Computed values

1. quartz (SiO₂) in P3₂21, complex of an Al-for-Si substitution and a F-for-O substitution, charge +1, spin 1/2, about C1 symmetry, nucleus: O with 2 Si at 1.60 to 1.63 Å, 2.53 Å from the atom with the most spin: r²SCAN on HSE06 geometries (remark: HSE06, which gave the structure, may spread the hole too far; in a test radical the isotropic part was over 25% off the all-electron value) isotropic hyperfine interaction with the oxygen-17 nucleus -13.1 MHz, anisotropic ¹⁷O hyperfine coupling constant b (A∥ = a + 2b) -15.8 MHz
2. sapphire (Al₂O₃), complex of a Si-for-Al substitution and a vacant Al site, charge +1, spin 3/2, about C3 symmetry, nucleus: O with 4 Al at 1.86 to 2.07 Å, 2.28 Å from the atom with the most spin, mean of 3 alike: HSE06 (remark: the ground state is unsure) isotropic hyperfine interaction with the oxygen-17 nucleus -11.7 MHz, anisotropic ¹⁷O hyperfine coupling constant b (A∥ = a + 2b) -8.85 MHz, ¹⁷O quadrupole coupling constant 3.53 MHz, asymmetry parameter η 0.80, spin density integrated over the atom's Voronoi cell 0.152 electrons, l = 0 projected spin population in the atom's PAW sphere 0.005 electrons
3. monoclinic HfO₂, complex of a C-for-O substitution and a C-for-O substitution, charge +1, spin 1/2, on the O site with 3 Hf at a mean 2.08 Å and the O site with 3 Hf at a mean 2.08 Å, about C1 symmetry, nucleus: O with 4 Hf at 2.10 to 2.29 Å, 3.63 Å from the atom with the most spin: DD-PBE0 on HSE06 geometries isotropic hyperfine interaction with the oxygen-17 nucleus -4.80 MHz, anisotropic ¹⁷O hyperfine coupling constant b (A∥ = a + 2b) -1.89 MHz, ¹⁷O quadrupole coupling constant 0.73 MHz, spin density integrated over the atom's Voronoi cell 0.016 electrons
4. Ga1 In1 O4 Zn1 in P2/m, complex of a Mg-for-Zn substitution and antisite Zn on the Ga sublattice, Ga and Zn ordered in rows, charge 0, spin 1/2, about C1 symmetry, nucleus: O with 1 Mg at 2.00 Å and 3 In at 2.17 to 2.18 Å, 2.85 Å from the atom with the most spin: r²SCAN on HSE06 geometries (remark: in a test radical the isotropic part was over 25% off the all-electron value) isotropic hyperfine interaction with the oxygen-17 nucleus -3.22 MHz, anisotropic ¹⁷O hyperfine coupling constant b (A∥ = a + 2b) -5.03 MHz
5. N2 O1 Si2 in Cmc2₁, Cu-for-Si substitution, charge +1, spin 2, about C1 symmetry, nucleus: O with 1 Si at 1.61 Å and 1 Cu at 1.78 Å, 1.78 Å from the atom with the most spin: PBEsol on HSE06 geometries isotropic hyperfine interaction with the oxygen-17 nucleus -7.14 MHz, anisotropic ¹⁷O hyperfine coupling constant b (A∥ = a + 2b) 5.28 MHz, spin density integrated over the atom's Voronoi cell 0.297 electrons
6. O1 Zn1, complex of an In-for-Zn substitution and a vacant Zn site, charge 0, spin 1/2, about C1 symmetry, nucleus: O with 3 Zn at 2.00 to 2.01 Å, with the most spin: HSE06 isotropic hyperfine interaction with the oxygen-17 nucleus -55.5 MHz, anisotropic ¹⁷O hyperfine coupling constant b (A∥ = a + 2b) -126 MHz, ¹⁷O quadrupole coupling constant -13.2 MHz, asymmetry parameter η 0.02, spin density integrated over the atom's Voronoi cell 0.863 electrons, l = 0 projected spin population in the atom's PAW sphere 0.013 electrons